Computed values

formula; space group; case; method; remark; result
RhAl; Pm-3m; Au migration by the vacancy mechanism, on Al's site, paired with a vacancy of Al, rich limits set by the pure elements or spontaneous vacancies, ignoring other compounds; DFT-r2SCAN; "this method missed its lab check; diffusion in real samples may be far faster"; "Ea for diffusion, equilibrium cv, Rh-rich 2.76 eV; Ea for diffusion, equilibrium cv, Al-rich 4.54 eV"
orthorhombic Ni₂Si; Pnma, no. 62; ruthenium diffusion via vacancies, Ni-substitutional, in a pair with V_Ni, axes chosen so that c > a > b, rich limits at Δμi = 0 or zero vacancy formation energy, whichever is reached first, without other compounds; optB86b-vdW on r²SCAN geometries; "the same calculation in r2SCAN missed its lab check; diffusion in real samples may be far faster"; "Ea for diffusion, equilibrium cv, Ni-rich 2.50 eV; Ea for diffusion, equilibrium cv, Si-rich 1.69 eV"
hexagonal HfB₂; P6/mmm, no. 191; bismuth diffusion via vacancies, Hf-substitutional, in a pair with V_Hf, rich limits at Δμi = 0 or zero vacancy formation energy, whichever is reached first, without other compounds; PBEsol on r²SCAN geometries; "the same calculation in r2SCAN missed its lab check; may not be converged with the cell's size; an upper bound; diffusion in real samples may be far faster"; "Ea for diffusion, equilibrium cv, Hf-rich 10.61 eV; Ea for diffusion, equilibrium cv, B-rich 7.38 eV"
NbAl3; I4/mmm; Ag migration by the vacancy mechanism, on Al's site, paired with a vacancy of Al, rich limits set by the pure elements or spontaneous vacancies, ignoring other compounds; optB86b-vdW on r²SCAN geometries; "the same calculation in r2SCAN missed its lab check; diffusion in real samples may be far faster"; "Ea for diffusion, equilibrium cv, Nb-rich 3.17 eV; Ea for diffusion, equilibrium cv, Al-rich 3.73 eV"
hexagonal MoP; P-6m2, no. 187; tungsten diffusion via vacancies, Mo-substitutional, in a pair with V_Mo, rich limits at Δμi = 0 or zero vacancy formation energy, whichever is reached first, without other compounds; optB86b-vdW on r²SCAN geometries; "the same calculation in r2SCAN missed its lab check; a structure wasn't relaxed in its final electronic state; diffusion in real samples may be far faster"; "Ea for diffusion, equilibrium cv, Mo-rich 6.45 eV; Ea for diffusion, equilibrium cv, P-rich 5.08 eV"
hexagonal Re; P6₃/mmc, no. 194; scandium diffusion via vacancies, Re-site substitutional–vacancy pair, vacancy also on the Re site; PBEsol on r²SCAN geometries; the same calculation in r2SCAN missed its lab check on differences between solutes; "Ea for diffusion, equilibrium cv 4.68 eV; extrinsic diffusion activation energy (fixed vacancy concentration) 1.19 eV"
tetragonal WSi₂; I4/mmm, no. 139; zirconium diffusion via vacancies, W-substitutional, in a pair with V_W, rich limits at Δμi = 0 or zero vacancy formation energy, whichever is reached first, without other compounds; PBEsol on r²SCAN geometries; "the same calculation in r2SCAN missed its lab check; may not be converged with the cell's size; an upper bound; diffusion in real samples may be far faster"; "Ea for diffusion, equilibrium cv, W-rich 9.85 eV; Ea for diffusion, equilibrium cv, Si-rich 8.51 eV"
hexagonal VN; P-6m2, no. 187; beryllium diffusion via vacancies, N-substitutional, in a pair with V_N, rich limits at Δμi = 0 or zero vacancy formation energy, whichever is reached first, without other compounds; PBEsol on r²SCAN geometries; "the same calculation in r2SCAN missed its lab check; a structure wasn't relaxed in its final electronic state; diffusion in real samples may be far faster"; "Ea for diffusion, equilibrium cv, V-rich 3.16 eV; Ea for diffusion, equilibrium cv, N-rich 5.92 eV"
tetragonal IrO₂; P4₂/mnm, no. 136; silver diffusion via vacancies, Ir-substitutional, in a pair with V_Ir, rich limits at Δμi = 0 or zero vacancy formation energy, whichever is reached first, without other compounds; PBEsol on r²SCAN geometries; "the same calculation in r2SCAN missed its lab check; a structure wasn't relaxed in its final electronic state; diffusion in real samples may be far faster"; "Ea for diffusion, equilibrium cv, Ir-rich 7.49 eV; Ea for diffusion, equilibrium cv, O-rich 4.83 eV"
tetragonal Ru₂Al₃; I4/mmm, no. 139; yttrium diffusion via vacancies, Al-substitutional, in a pair with V_Al, rich limits at Δμi = 0 or zero vacancy formation energy, whichever is reached first, without other compounds; PBEsol on r²SCAN geometries; "the same calculation in r2SCAN missed its lab check; an upper bound; diffusion in real samples may be far faster"; "Ea for diffusion, equilibrium cv, Ru-rich 3.29 eV; Ea for diffusion, equilibrium cv, Al-rich 4.40 eV"
cubic HfC; Fm-3m, no. 225; lithium diffusion via vacancies, Hf-substitutional, in a pair with V_Hf, rich limits at Δμi = 0 or zero vacancy formation energy, whichever is reached first, without other compounds; DFT-r2SCAN; "this method missed its lab check; diffusion in real samples may be far faster"; "Ea for diffusion, equilibrium cv, Hf-rich 10.64 eV; Ea for diffusion, equilibrium cv, C-rich 9.20 eV"
cubic TaC; Fm-3m, no. 225; iridium diffusion via vacancies, C-substitutional, in a pair with V_C, rich limits at Δμi = 0 or zero vacancy formation energy, whichever is reached first, without other compounds; optB86b-vdW on r²SCAN geometries; "the same calculation in r2SCAN missed its lab check; diffusion in real samples may be far faster"; "Ea for diffusion, equilibrium cv, Ta-rich 2.90 eV; Ea for diffusion, equilibrium cv, C-rich 3.49 eV"
orthorhombic TiSi₂; Cmcm, no. 63; molybdenum diffusion via vacancies, Ti-site substitution plus Ti vacancy, a < c < b cell convention, element-rich limits at the elemental phases or spontaneous vacancy onset, ignoring other compounds; RPBE on r²SCAN geometries; "the same calculation in r2SCAN missed its lab check; diffusion in real samples may be far faster"; "Ea for diffusion, equilibrium cv, Ti-rich 7.08 eV; Ea for diffusion, equilibrium cv, Si-rich 5.70 eV"
hexagonal Pd₂Si; P-62m, no. 189; cadmium diffusion via vacancies, Pd-substitutional, in a pair with V_Pd, rich limits at Δμi = 0 or zero vacancy formation energy, whichever is reached first, without other compounds; optB86b-vdW on r²SCAN geometries; "the same calculation in r2SCAN missed its lab check; diffusion in real samples may be far faster"; "Ea for diffusion, equilibrium cv, Pd-rich 2.80 eV; Ea for diffusion, equilibrium cv, Si-rich 1.79 eV"
MoC; P-6m2; Ir migration by the vacancy mechanism, on Mo's site, paired with a vacancy of Mo, rich limits set by the pure elements or spontaneous vacancies, ignoring other compounds; RPBE on r²SCAN geometries; "the same calculation in r2SCAN missed its lab check; diffusion in real samples may be far faster"; "Ea for diffusion, equilibrium cv, Mo-rich 8.47 eV; Ea for diffusion, equilibrium cv, C-rich 8.10 eV"
cubic NiSi₂; Fm-3m, no. 225; antimony diffusion via vacancies, Si-substitutional, in a pair with V_Si, rich limits at Δμi = 0 or zero vacancy formation energy, whichever is reached first, without other compounds; RPBE on r²SCAN geometries; "the same calculation in r2SCAN missed its lab check; an upper bound; diffusion in real samples may be far faster"; "Ea for diffusion, equilibrium cv, Ni-rich 0.80 eV; Ea for diffusion, equilibrium cv, Si-rich 1.27 eV"